HCOOH on clean In0.5Ga0.5As(110) (coverage 0.69 per nm², intact) was studied in r2SCAN+rVV10 (remark: the alloy is an ordered stand-in), where its shortest bond from adsorbate O to surface Ga equals 2.07 Å, its largest Δr(C–O) upon adsorption equals -0.044 Å, its largest Δr(O–H) upon adsorption equals 0.031 Å and its largest Δr(C–H) upon adsorption equals -0.004 Å.